DFT results

crystal  space group  case  theory  remark  substitution energy E_sub [eV]
Ruddlesden–Popper Ti2Sr3O7  -  point defect Br(O) (site 2 of 3), 1 out of 14  MACE-MPA-0 (machine-learned potential)  -  2.73
MoTa7  C2/m, #12  point defect Nb(Ta) (next to 8 Ta), 1 out of 28  GGA-PBEsol  -  -0.01
ZnNi4U  F-43m, #216  point defect Li(Zn), 1 out of 4  PBEsol+SOC  -  0.47
In2Al5As7  Cm  Sn substituting for Al (site 2 of 5), 1 in 15  vdW-DF-cx  doubtful: it includes the strain energy of another functional's geometry  1.52
orthorhombic magnesium germanium nitride  -  point defect Pd(Ge), 1 out of 8  PET-OMat-S (machine-learned potential)  -  5.25
Al4Cu3PdLa2  C222, #21  point defect Li(Cu) (4-fold site), 1 out of 9  r²SCAN  doubtful: it includes the strain energy of another functional's geometry  0.37
Sn5Ga3Ba2  C222, #21  point defect Sb(Sn) (site 1 of 4), 1 out of 15  GGA-PBEsol  -  -0.12
ScRh3Si7  R-3c  Pb substituting for Si (9-fold site), 1 in 28  r²SCAN  -  2.57
Mg3Zn5S5Se3  Pm  Cu substituting for Zn (site 4 of 5), 1 in 10  GGA-PBEsol  -  1.56
1T-zirconium ditelluride  P-3m1, #164  point defect Ta(Zr), 1 out of 9  HSE06+D3(BJ)  doubtful: it includes the strain energy of another functional's geometry  2.22
Mn  Fm-3m  Cr substituting for Mn, 1 in 27  MACE-MPA-0 (machine-learned potential)  -  0.31
Rb2B2Se7  P-1, #2  point defect Al(B), 1 out of 8  SG4  doubtful: it includes the strain energy of another functional's geometry  -1.25
Sr2HfPt4Ge3  C222  Co substituting for Pt (site 1 of 3), 1 in 12  SevenNet-l3i5 (machine-learned potential)  -  0.79
HInO2  P213, #198  point defect Tl(In), 1 out of 8  optB86b-vdW  doubtful: it includes the strain energy of another functional's geometry  2.41
Zn2AuMg3  P4/mmm, #123  point defect Al(Zn), 1 out of 8  PET-OMat-S (machine-learned potential)  -  0.31
rock-salt ThC  Fm-3m  O substituting for C, 1 in 16  SevenNet-0 (machine-learned potential)  -  -5.40
Ga4InAs2Sb3  R3m, #160  point defect Se(Sb) (site 3 of 3), 1 out of 9  LDA  doubtful: it includes the strain energy of another functional's geometry  -0.01
HgCdTe2  I-42d, #122  point defect Ga(Cd), 1 out of 8  r²SCAN  doubtful  0.79
In4TeSe2S  Pm, #6  point defect Sn(In) (site 4 of 8), 1 out of 16  rVV10  -  0.93
SnSi10C  Pm, #6  point defect Ga(Si) (site 10 of 10), 1 out of 40  MACE-MPA-0 (machine-learned potential)  -  0.40
Au3Pd  P63/mmc, #194  point defect Co(Pd), 1 out of 6  MS-B86bl  doubtful: it includes the strain energy of another functional's geometry  0.37
GeGa2O4  Ama2  Sn substituting for Ga, 1 in 12  PET-OMat-S (machine-learned potential)  -  2.17
A15 CoV3  -  point defect Li(Co), 1 out of 8  SevenNet-0 (machine-learned potential)  -  2.48
CaCu2O3  Pmmn  Ag substituting for Cu, 1 in 16  r²SCAN+D3(BJ)+SOC  doubtful: it includes the strain energy of another functional's geometry  0.99